DFT results

crystal  space group  system  theory  remark  result
cubic strontium titanate  Pm3̄m  Au substitutional on Ti (Au_Ti), 12.5% Au  r2SCAN meta-GGA  doubtful: the cell's symmetry or starting geometry may have kept it from a lower structure  average distance from the impurity site to the 6 nearest atoms 2.030 angstrom
BiRu₃O₆  R3  Fe substitutional on Ru (Fe_Ru) (site 2 of 3), 1 in 9  r2SCAN meta-GGA  -  average distance from the impurity site to the 6 nearest atoms 2.050 angstrom
CrMo₂CN₂  P6̄m2  Se substitutional on N (Se_N), 1 in 8  r2SCAN meta-GGA  -  average distance from the impurity site to the 6 nearest atoms 2.410 angstrom
cubic perovskite BaMoO₃  Pm3̄m  Te substitutional on Mo (Te_Mo), 1 in 8  r2SCAN meta-GGA  doubtful: the cell's symmetry or starting geometry may have kept it from a lower structure  average distance from the impurity site to the 6 nearest atoms 2.097 angstrom
LaTlI  -  Sc substitutional on La (Sc_La) in a sheet, 1 in 8  r2SCAN meta-GGA  doubtful: a reported test of magnetic order or of stability may not show what is said of it  average distance from the impurity site to the 6 nearest atoms 3.058 angstrom
W₃Mo₃Cr₂N₈  P3m1  Sb substitutional on Mo (Sb_Mo) (site 3 of 3), 16.7% Sb  DFT (PBEsol)  doubtful: a label or description may not fit the structure that was computed  average distance from the impurity site to the 6 nearest atoms 2.706 angstrom
sodium tetraselenide  I4̄2d  Mg substitutional on Na (Mg_Na) (site 1 of 2), 1 in 16  r2SCAN meta-GGA  doubtful: the k-mesh, or the interpolation on it, may be too coarse  average distance from the impurity site to the 6 nearest atoms 2.752 angstrom
monoclinic tungsten trioxide  P2₁/c  In substitutional on W (In_W) (site 2 of 2), 1 in 8  DFT (PBEsol)  doubtful: the cells may differ in a second way, such as a distortion that only some of them made, so their differences needn't come from the stated change  average distance from the impurity site to the 6 nearest atoms 2.082 angstrom
chromium gallium carbide MAX phase  -  O substitutional on C (O_C), 1 in 8  r2SCAN meta-GGA  doubtful: the cells may be in different spin or electronic states, so their differences needn't come from the stated change  average distance from the impurity site to the 6 nearest atoms 2.065 angstrom; volumetric strain based on volume per atom 6.624 %
pyrite-type zinc peroxide  -  W substitutional on Zn (W_Zn), 1 in 8  DFT (PBEsol)  -  average distance from the impurity site to the 6 nearest atoms 1.956 angstrom; volumetric strain based on volume per atom 5.935 %
CaTiF₅  C2/c  Pb substitutional on Ti (Pb_Ti), 25% Pb  r2SCAN meta-GGA  -  average distance from the impurity site to the 6 nearest atoms 2.421 angstrom; volumetric strain based on volume per atom -3.920 %
RbScIn2Cl6  R3  Zn substituting for In (site 2 of 2), 1 in 6  DFT (PBEsol)  -  average distance from the impurity site to the 6 nearest atoms 2.915 angstrom; volumetric strain based on volume per atom -5.206 %